| Crystal | Symmetry | Case | Theory | Result |
|---|---|---|---|---|
| Ba2Ru3O8 | #12 | ε_biax = -3.6% in the (001) plane | MACE-MPA-0 (machine-learned potential) | energy relative to the unstrained cell 9.398 meV/atom; mean in-plane stress, positive in tension -2.602 GPa |
| CsGeO6Cl | #149 | uniaxial strain ε = +1.6% along [11-20] | DFT-r2SCAN | energy relative to the unstrained cell 1.631 meV/atom; uniaxial stress, positive in tension 2.432 GPa |
| RhCo3Al4 | #123 | uniaxial strain ε = +2.25% along [001] | SOGGA | energy relative to the unstrained cell 4.224 meV/atom; uniaxial stress, positive in tension 4.675 GPa |
| BaSrRhH5 | #44 | uniaxial strain ε = +1.2% along [100] | DFT-PBEsol | energy relative to the unstrained cell 0.165 meV/atom; uniaxial stress, positive in tension 0.550 GPa |